DFT results

A neutral Al vacancy (site 2 of 6) in Ti-Ta-Pt-Al compound Ti3TaPt2Al6 (space group Imm2, orthorhombic) (24-atom host supercell) was studied in r²SCAN, where its mean outward shift of the defect site's first shell of neighbours equals -0.019 Å and its largest shift of a host atom equals 0.212 Å. Al substituting for Ga (next to 1 As and 3 Sb) in InGa3As3Sb (space group P3m1) (1 in 12) was studied in r2SCAN0+SOC, where its calculated widest gap near the Fermi level equals 0.843 eV and its calculated gap between filled and empty levels equals 0.843 eV. Within HSE, the (001) facet of Hf-Au-In compound HfAuIn (space group Cmcm, orthorhombic) (t_film = 8.4 Å) is found to have a calculated band gap of 0.0 eV. Zr substituting for Bi in YTl2BiS4 (yttrium thallium bismuth sulfide) (space group P2/m, monoclinic) (on 1 of 4 sublattice sites) was studied in GGA-PBEsol, where its substitution energy equals -2.7 eV. A neutral Ga vacancy in Ga2Te5 (space group C2/m) (35-atom cell, Te-rich) was studied in rVV10, where its defect formation energy equals 1.5 eV. Within HSEsol, a neutral Y vacancy in Y2CrMnO6 (space group P21/c) (40-atom cell) (remark: not the ground state; doubtful: the result may owe much to the strain of another method's geometry) is found to have a calculated widest gap near the Fermi level of 0.650 eV and a calculated gap between filled and empty levels of 0.258 eV. Within r²SCAN, a thin (100)-oriented layer of Sc-Zn-Sn compound Sc2Zn2Sn (~10 Å thick, indexed on the ordered crystal's axes, outermost Sc replaced by Hf) is found to have a density of states within about 0.2 eV of the Fermi level of 0.741 states/eV per atom. A neutral Pt-on-Zr antisite in ZrPt6Cu (space group P4/mmm) (32-atom cell) was studied in HSE, where its density of states within about 0.4 eV of the Fermi level equals 0.674 states/eV per atom. Within MGGAC, a sheet of ZrMoS2Te2 (space group Cm) (1 layer) (remark: doubtful) is found to have a work function of 6.1 eV. Within GGA-PBEsol, a neutral O interstitial in CaV4O8 (space group P1) (26-atom cell) is found to have a density of states within about 0.4 eV of the Fermi level of 0.496 states/eV per atom, a spin polarisation near the Fermi level of 61.88 %, a net spin moment of the cell of 9.989 μB and a largest spin moment on one atom of 1.221 μB. Within HSE, the Fe-Ni-Zn compound FeNiZn2 (space group P4/mmm, tetragonal) (remark: doubtful: it includes the strain energy of another functional's geometry) is found to have an energy of formation of -0.1 eV per atom. Within rev-vdW-DF2, Pb substituting for Bi in Pt2BiSe3 (platinum bismuth selenide) (space group R-3m, rhombohedral) (on 1 of 4 sublattice sites) (remark: doubtful: it includes the strain energy of another functional's geometry) is found to have a substitution energy of -0.3 eV. Within HSE, Na3LiC2O6 (space group P-6m2) is found to have a calculated band gap of 4.9 eV. Within r²SCAN, a neutral F vacancy (site 2 of 3) in BaSn2F5I (space group Pmma, orthorhombic) (36-atom simulation cell, with respect to the elemental phases) is found to have a defect formation energy of 5.4 eV. Within GGA-PBEsol, a neutral Ni vacancy (site 3 of 3) in Fe-Pt-Ni compound FePt2Ni5 (space group Cmmm, orthorhombic) (32-atom host supercell) is found to have a mean outward shift of the defect site's first shell of neighbours of -0.018 Å and a largest shift of a host atom of 0.080 Å. AgTaS3 (space group Cmcm) was studied in PET-OMAD-S (machine-learned potential), where its energy of formation equals -0.7 eV per atom. Sc substituting for Zr (site 2 of 4) in Zr4V3N7 (zirconium vanadium nitride) (space group R3m, rhombohedral) (8.33% Sc doping) was studied in r²SCAN (remark: doubtful: the cells may differ in a second way, such as a distortion that only some of them made, so their differences needn't come from the stated change), where its lattice constant a equals 3.132 Å, its lattice constant c equals 52.29 Å, its mean distance from the doped site to its 6 nearest neighbours equals 2.218 Å and its change in volume per atom equals -0.415 %. The (100) surface of NbAsO5 (space group P4/n) (16.5 Å film) was studied in r2SCAN+D3(BJ)-ATM+SOC, where its ionization potential equals 8.0 eV. Within GGA-PBEsol, LaYAu4 (space group P4/mmm) is found to have a calculated band gap of 0.0 eV. Within HSE, a neutral Sn antisite on the Si site in ordered Sn0.25Ge0.25Si0.5O2 (space group P-4, tetragonal) (24-atom host supercell) is found to have a calculated widest gap near the Fermi level of 5.200 eV and a calculated gap between filled and empty levels of 5.200 eV. Within PET-OMat-S (machine-learned potential), MgIrCoAl (space group F-43m) (remark: without LO-TO splitting) is found to have a top optical phonon of 354 cm⁻¹. the Ca-Al compound CaAl4 (space group Fmmm, orthorhombic) was studied in GGA-PBEsol, where its volume equals 21 Å³ per atom. Within GGA-PBEsol, Re substituting for Fe (6-fold site) in Fe3O4 (iron oxide) (space group I4_1/amd, tetragonal) (on 1 of 12 sublattice sites) (remark: doubtful) is found to have a substitution energy of 2.6 eV. Within GGA-PBEsol, Cu substituting for Cr in La2Cr2C3 (lanthanum chromium carbide) (space group C2/m, monoclinic) (on 1 of 8 sublattice sites) is found to have a density of states within about 0.4 eV of the Fermi level of 0.665 states/eV per atom.